At the DFT-r2SCAN level, P substituting for S (PS) (site 3 of 3) in ordered ZnS0.6Te0.4 [R3m] (1 in 12) shows a substitution energy of 1.6 eV. At the PBE0 level, 4H-ZnS [P63mc] shows a computed largest E_g near the Fermi energy of 4.107 eV and a computed gap between the highest occupied and lowest unoccupied levels of 4.107 eV. Measurements on ZnS (P63mc) find a band gap of 3.85 eV (4H). According to DFT-HSE06, SnPb7S2Se4Te2 [I4/mmm] has a m_e* of 0.14 m0. At the EAM (force field) level, Mg2Pd2Ag3Au9 [C2] shows a bulk modulus K of 129 GPa. At the DFT-HSE06 level, the neutral Ge vacancy (VGe) (site 6 of 6) in ordered GeS0.375Se0.625 [P1] (32-atom cell, from the pure elements) (remark: doubtful: it includes the strain energy of another functional's geometry) shows a defect formation enthalpy ΔH_f of 1.7 eV. According to DFT-PBEsol, an ordered PdIn0.75Al0.25(110) slab [P4/mmm] (6.6 Å film) has a mean density of states in a window of roughly ±0.2 eV centred on E_F of 0.506 states/eV per atom. At the DFT-r2SCAN level, Sn8Bi2AsP3 [Pm] shows a mean density of states in a window of roughly ±0.4 eV centred on E_F of 0.350 states/eV per atom and a mixing enthalpy with respect to R-3m Sn4BiP2 and R-3m Sn4BiAs2 of 1.546 meV atom⁻¹. At the revM06 level, Au substituting for Hg (site 1 of 2) in Hg3ZrS2Cl6 [P21/c] (1 in 6) (remark: doubtful: the run may have ended in a false, metastable or unconverged electronic or spin state) shows a computed largest E_g near the Fermi energy of 3.001 eV, a computed gap between the highest occupied and lowest unoccupied levels of 0.000 eV, a total spin moment m_s of the cell of 0.000 Bohr magnetons and a highest spin magnetic moment among all atomic sites of 0.000 Bohr magnetons.